Simulation summary

At the rVV10 level, monoclinic Zr2TiS4Se2 [Cm, no. 8] (remark: without LO-TO splitting) shows a highest Γ-point phonon frequency of 321 cm^-1.
At the HSEsol level, YCo2Ga2 [I4/mmm] shows a D(E) averaged from about 0.2 eV below to about 0.2 eV above EF of 0.410 states/eV per atom.
According to DFT (LDA), monoclinic Hf6ZrC3N4 [C2/m, no. 12] has a D(E) averaged from about 0.4 eV below to about 0.4 eV above EF of 0.206 states/eV per atom.
According to DFT-r2SCAN, a neutral Mg-site vacancy in orthorhombic Mg2In5Bi [Pbam, no. 55] (32-atom supercell) has a mean outward NN displacement Δr around the defect of -0.053 angstrom and a maximum host-atom displacement of 0.137 angstrom.
According to DFT-HSE06, rhombohedral Na3SmBr6(11-20) [R-3, no. 148] (3.7 Å thick film) (remark: doubtful: this k-mesh is coarse for a metal) has an E_vac − E_CBM of 4.9 eV.
According to DFT-r2SCAN, RhGeO4 [Cmmm] has a formation enthalpy of -1.4 eV/atom.
According to DFT-HSE06, Ruddlesden–Popper potassium tetrafluoronickelate(II) (remark: not the ground state) has a largest on-site spin moment of 1.768 μ_B. Experimentally, it has an ordered moment of 2 μB (K2NiF4 type, for Ni).
According to DFT-r2SCAN, a neutral F-site vacancy (site 2 of 3) in orthorhombic cesium tin fluoride [Pnma, no. 62] (40-atom supercell) has a mean outward NN displacement Δr around the defect of -0.364 angstrom and a maximum host-atom displacement of 0.365 angstrom.
According to DFT-r2SCAN, a neutral La-site vacancy (next to 3 As, 1 S and 2 Te) in orthorhombic ordered La2AsTe0.5S0.5 [Imma, no. 74] (32-atom host supercell, chemical potentials taken from the elemental phases) has a formation energy of 3.2 eV.
According to DFT-r2SCAN, the (110) surface of Rb2NaNiF6 [Fm-3m] (5.9 Å film) (remark: doubtful) has a largest on-site spin moment of 0.880 μ_B.
According to HSE12, a two-dimensional structure of ZrSeTe has a calculated largest eigenvalue gap in the neighborhood of the Fermi level of 0.661 eV and a calculated highest occupied to lowest unoccupied eigenvalue gap of 0.661 eV.
According to r2SCAN+SOC, rhombohedral ordered Mg0.4Zn0.6Se0.8Te0.2(11-20) [R3m, no. 160] (8.2 Å thick film) (remark: doubtful: it includes the strain energy of another functional's geometry) has a surface energy of 0.3 J/m2.
According to DFT-HSE06, the neutral H interstitial in monoclinic Zn2SnSi2O8 [C2/m, no. 12] (26-atom host supercell, chemical potentials taken from the elemental phases) (remark: doubtful: it includes the strain energy of another functional's geometry) has a formation energy of 1.3 eV.
According to HSE12s, orthorhombic BeCdSe2(100) [Pna21, no. 33] (13.5 Å thick film) has an E_vac − E_VBM of 6.4 eV.
At the DFT-r2SCAN level, a Ti-on-Pt substitution (site 2 of 2) in tetragonal FePt3 [P4/mmm, no. 123] (1 of 24 replaced) shows a D(E) averaged from about 0.4 eV below to about 0.4 eV above EF of 0.664 states/eV per atom, a spin polarization P close to the Fermi level of 2.70 %, a net μ_spin per cell of 0.835 μ_B and a largest on-site spin moment of 3.521 μ_B.
At the HSE06+D3(BJ) level, Ta substituting for Hf in 1T-HfTe2 [P-3m1] (1 in 9) shows an energy of substitution of 2.1 eV.
According to DFT-r2SCAN, a neutral Pd-site vacancy in cubic Hf2Pd [Fd-3m, no. 227] (24-atom supercell) has a mean outward NN displacement Δr around the defect of -0.189 angstrom and a maximum host-atom displacement of 0.262 angstrom.
At the DFT-r2SCAN level, tetragonal Sc2HfGe2 [P4/mbm, no. 127] shows a D(E) averaged from about 0.2 eV below to about 0.2 eV above EF of 0.813 states/eV per atom.
According to PET-OMat-S (machine-learned potential), an Al-on-Ga substitution (next to 8 Ga, 2 La and 2 Sc) in tetragonal LaScGa6 [P4/mmm, no. 123] (1 of 24 replaced) has an energy of substitution of 0.1 eV.
At the DFT-r2SCAN level, tetragonal Ga2S2Se [I41md, no. 109] shows a formation enthalpy of -0.8 eV/atom.
At the MS1 level, a neutral Zr-on-Sn antisite in Zr5GaSn2 [C2/c] (32-atom cell) shows a D(E) averaged from about 0.4 eV below to about 0.4 eV above EF of 0.911 states/eV per atom.
According to DFT-r2SCAN, trigonal LaMnSbO6(11-20) [P312, no. 149] (10.2 Å thick film) has a surface energy of 1.4 J/m2.
At the DFT-HSE06 level, tetragonal ordered LiHf0.5Ti0.5RhPb [P-4m2, no. 115] shows a lowest photon energy hν with α ≥ 10 μm⁻¹ of 1.989 eV, a reflectance (589 nm) of 51.76 %, a refractive index at a wavelength of 589 nm of 5.931, an extinction coefficient κ (λ = 589 nm) of 1.066, a refractive index at a wavelength of 193 nm of 1.581 and an extinction coefficient κ (λ = 193 nm) of 2.595.
At the DFT-r2SCAN level, a Mg-on-Ag substitution in orthorhombic AgCu4AuSn2 [Amm2, no. 38] (1 of 4 replaced) shows an energy of substitution of -0.4 eV.